crystal  space group  case  functional  remark  E_f [eV]
BiSSc3Se2Te3  -  neutral Se vacancy (V_Se) (next to 2 Bi and 4 Sc) in a sheet, 20-atom host supercell, chemical potentials taken from the elemental phases  SevenNet-0 (machine-learned potential)  -  2.10
In3Ga2As5  Cm  neutral Ga vacancy (site 2 of 2), 30-atom cell, from the pure elements  LDA  doubtful: it includes the strain energy of another functional's geometry  3.68
HfO8Si2Zr  I-4m2  neutral Hf antisite on the Si site (Hf_Si) (site 2 of 2), 36-atom host supercell, chemical potentials taken from the elemental phases  SCAN  doubtful: it includes the strain energy of another functional's geometry  1.47
AgCoAl  I4mm  neutral Ag vacancy, 27-atom cell, from the pure elements  r2SCAN  doubtful: it includes the strain energy of another functional's geometry  1.09
Mg5O7Zn2  C2/m  neutral H interstitial (H_i), 42-atom host supercell, chemical potentials taken from the elemental phases  SevenNet-0 (machine-learned potential)  -  2.45
AsGa4N2P  P3m1  neutral Ga vacancy (V_Ga) (next to 3 As and 1 P), 32-atom host supercell, chemical potentials taken from the elemental phases  PET-MAD-S 1.6 (machine-learned potential)  -  1.29
AsGa3PSb  P3m1  neutral As vacancy (V_As), 24-atom host supercell, chemical potentials taken from the elemental phases  PET-OMAD-S (machine-learned potential)  -  2.58
ordered Ta1.5Nb0.5O5  Pm  neutral O vacancy (V_O) (site 8 of 10), 28-atom host supercell, chemical potentials taken from the elemental phases  r²SCAN+rVV10  doubtful: it includes the strain energy of another functional's geometry  6.41
K2Ag2SeTe  P4mm  neutral K interstitial, 24-atom cell, from the pure elements  PBE  doubtful: it includes the strain energy of another functional's geometry  2.18
Mo3S4Se4W  P3m1  neutral Mo vacancy (V_Mo) (next to 3 S and 3 Se), 36-atom host supercell, chemical potentials taken from the elemental phases  PET-MAD-S 1.6+D3(BJ) (machine-learned potential)  -  5.55
rock-salt InN  Fm-3m  neutral H interstitial, 32-atom cell, N-rich  PBE+D3(BJ)  doubtful: it includes the strain energy of another functional's geometry  1.42
WMoSe4  P-6m2  neutral Se interstitial, 24-atom cell, from the pure elements  rev-vdW-DF2  -  3.79
MoS2Te2V  P3m1  neutral H interstitial (H_i), 24-atom host supercell, chemical potentials taken from the elemental phases  PBE+D3(BJ)  -  -0.17
AlCNb2 MAX phase  P6_3/mmc  neutral C self-interstitial (C_i), 32-atom host supercell, chemical potentials taken from the elemental phases  LDA  doubtful: it includes the strain energy of another functional's geometry  0.71
HfO2  P-3m1  neutral O vacancy (V_O), O-rich case, periodic cell with 27 atoms  r²SCAN+rVV10  doubtful: it includes the strain energy of another functional's geometry  7.42
Mo2Pt6W  C2/m  neutral Pt vacancy (V_Pt) (next to 5 Mo and 7 Pt), 27-atom host supercell, chemical potentials taken from the elemental phases  MACE-MPA-0 (machine-learned potential)  -  2.23